Compound; Symmetry; System; Functional; Remark; Result; experimental value
Li2Sn5(100); P4/mbm; terminated by a half layer of Sn, with Sn and Li beneath; DFT-r2SCAN; -; directionally averaged tensile surface stress 0.8 N/m; -
Sn3Te4(0001); R-3m; Te-terminated, with Sn beneath; r²SCAN+rVV10; -; vertical relaxation of surface tellurium (negative towards the centre of the slab) -0.01 Å; -
Y3ScO6; Ia-3; interstitial O, in the growth that favours it most; r²SCAN with HSE06 band edges; -; formation energy ΔE_f with the Fermi level at the center of the bandgap 0.27 eV; -
Zr3N4; Pnma; (001) surface, ending in N over N, Zr and Zr, from the bulk band edges; DFT-r2SCAN; -; ionization potential 5.56 eV; -
thorium nitride bromide; P4/nmm; antisite Br on the N sublattice, at the allowed chemical potentials that minimize its formation energy; r²SCAN+rVV10 with HSE06 band edges; further charges may be stable; "defect formation energy at the valence band maximum (q = +2) -2.08 eV; defect formation energy at the valence band maximum (q = +1) 1.22 eV"; -
Ba3Gd4O9; R32; (0001) surface, ending in Gd over 3 O, from the bulk band edges; DFT-HSE06; -; ionization potential 2.71 eV; -
Mg2SeS; R-3m; (10-11) surface, ending in half a plane of S over Mg, from the bulk band edges; DFT-r2SCAN; -; ionization potential 6.07 eV; -
transjordanite (dinickel phosphide); -; (11-21) surface, terminated by 2 P, with 2 Ni beneath and, on the other side, NiP-terminated, with Ni beneath; DFT-r2SCAN; -; "mean specific surface energy 1.06 J m-2; mean tensile surface stress averaged over in-plane directions 3.3 N/m"; -
ferroelectric orthorhombic hafnia; -; Hf-site Al; DFT-HSE06; "the host may rearrange around Al_Hf(+1); shallow levels aren't counted"; highest thermodynamically stable charge state 1 e; -
LaNiSb2(100); P4/nmm; LaNiSb2-terminated, with LaNiSb2 beneath; DFT-r2SCAN; -; work function Φ 3.76 eV; -
CsHoZnTe3; Cmcm; Ho-site Zr, at the allowed chemical potentials that minimize its formation energy; r²SCAN+rVV10 with HSE06 band edges; -; formation energy ΔE_f with the Fermi level at the center of the bandgap 0.27 eV; -
body-centered cubic sodium(100); -; terminated by a half layer of Na, with Na beneath; DFT-r2SCAN; -; surface energy σ 0.28 J m-2; Na (Im-3m): mean surface energy = 0.28 J/m²
Ba2ZnSbP(100); P2_1/m; P-terminated, with Ba beneath; r²SCAN+rVV10; -; surface energy σ 0.43 J m-2; -
InGaS3; Cmc2_1; In vacancy; r²SCAN+rVV10 with HSE06 band edges; further charges may be stable; "(2-/3-) CTL above the VBM 1.89 eV; (2-/3-) CTL below the CBM 0.88 eV"; -
stibioclaudetite (SbAsO3); -; Sb-site Sn; r²SCAN+rVV10 with HSE06 band edges; -; "ZPL of the conduction-band-to-defect transition (initial charge state 0) 2.85 eV; Franck-Condon shift d_FC for capture of an electron by a center of charge 0 0.78 eV; mean phonon energy ħω for electron capture at q = 0 61 meV; lower bound on the electron–phonon coupling strength (Huang–Rhys S) for electron capture at defect charge 0 12.7; configuration-coordinate crossing-point barrier for electron capture by the 0 charge state 1.38 eV; E_em (radiative e⁻ capture, initial charge 0) 2.07 eV"; -
Mg4TeSe2S(100); P-4m2; Mg2TeS-terminated, with Mg2Se2 beneath, from the bulk band edges; r²SCAN+rVV10; -; ionization potential 5.91 eV; -
V2W2Mo3; C2/m; (001) surface, ending in half a plane of Mo over V; DFT-r2SCAN; -; directionally averaged tensile surface stress 2.5 N/m; -
Y4PS; C2/m; -; r²SCAN+rVV10; -; "minimum Y–P interatomic distance 2.73 Å; minimum Y–S interatomic distance 2.75 Å"; -
wurtzite gallium nitride; -; complex of N-site P and Ga-site Li; DFT-HSE06; "Li_Ga–P_N can rearrange into a lower defect; shallow levels aren't counted"; lowest stable net charge -2 e; -
cubic SrTiO3; Pm-3m; Fe on Sr's site; DFT-HSE06; "further charges may be stable; The perfect crystal gains by a distortion that a defect or a carrier set off in another calculation, so it is probably unstable at 0 K, and these numbers are for the undistorted form"; "zero-phonon line energy E_ZPL for capture of a hole by the defect with charge 0 1.98 eV; Franck-Condon shift d_FC for capture of a hole by a center of charge 0 1.13 eV; mean energy of the phonons coupled to hole capture by a centre of charge 0 60 meV; classical barrier ΔE_b for non-radiative hole capture in the 0 charge state 0.16 eV; luminescence band maximum for radiative capture of a hole by the defect with charge 0 0.85 eV; PL FWHM (300 K, hole capture, initial charge 0) 0.68 eV"; -
alpha-zinc pyrovanadate; C2/c; Zn vacancy; r²SCAN with HSE06 band edges; -; "number of unpaired electrons (q = +3) 1; number of unpaired electrons (q = +2) 0.00; number of unpaired electrons (q = +1) 1; number of unpaired electrons (q = 0) 0.00; number of unpaired electrons (q = -2) 0.00"; -
HgCdSeS(01-18); R3m; terminated by HgSe (out of HgCdSeS), with HgCdSeS beneath, from the bulk band edges; DFT-HSE06; -; electron affinity (EA) 5.38 eV; -
monoclinic zirconium dioxide; P2_1/c; complex of Zr-site Ta and O-site C; DFT-r2SCAN; "the host may rearrange around C_O–Ta_Zr(+7); C_O–Ta_Zr(+7) may not be converged"; (7+/5+) CTL above the VBM 1.21 eV; -
calcium metaphosphate(011); P2_1/c; O-terminated, with O (out of CaO), Ca, Ca (out of CaO), PO3, 2 O, P and 3 O beneath; DFT-r2SCAN; -; "occupied surface-state energy relative to the VBM 1.42 eV; unoccupied surface-state depth (E_c − E_ss) 0.26 eV; directionally averaged tensile surface stress -0.3 N/m"; -